{"formula": "orthorhombic sodium tetrafluoroaluminate", "sg": "#63", "xc": "PBEsol", "calculated band gap [eV]": 6.7}
{"formula": "V2Pd", "sg": "P4/nmm", "xc": "r2SCAN+D3(BJ)", "calculated band gap [eV]": 0.0}
{"formula": "LiVOsPb", "sg": "F-43m", "xc": "r2SCAN", "calculated band gap [eV]": 0.4}
{"formula": "triclinic zinc pyroarsenate", "sg": "#2", "xc": "HSE06", "calculated band gap [eV]": 4.1}
{"formula": "(112̄0) trigonal Si₄CGe₃ surface", "sg": "#156", "case": "d_slab = 3.7 Å", "xc": "rev-vdW-DF2", "calculated band gap [eV]": 0.7}
{"formula": "(100) orthorhombic TaNiP surface", "sg": "#62", "case": "d_slab = 12.1 Å", "xc": "HISS", "calculated band gap [eV]": 0.0}
{"formula": "(001) orthorhombic SrMgGe₃ surface", "sg": "#63", "case": "d_slab = 4.0 Å", "xc": "HSEsol", "calculated band gap [eV]": 0.0}
{"formula": "Li3LaAs2", "sg": "P-3m1", "case": "(10-10) surface, 14.9 Å film", "xc": "PBEsol", "calculated band gap [eV]": 0.4}
{"formula": "(100) tetragonal Hf₄TiN₅ surface", "sg": "#87", "case": "d_slab = 7.0 Å", "xc": "HSE06", "calculated band gap [eV]": 0.0}
{"formula": "tetragonal Sr₄Sb₂O", "sg": "#107", "xc": "TM", "remark": "doubtful", "calculated band gap [eV]": 1.0}
{"formula": "(112̄0) rhombohedral PtNiO₂ surface", "sg": "#166", "case": "d_slab = 8.5 Å", "xc": "HSE06", "remark": "not the ground state", "calculated band gap [eV]": 0.0}
{"formula": "orthorhombic V₂WSi₆", "sg": "#21", "xc": "PBEsol+DMFT", "calculated band gap [eV]": 0.0}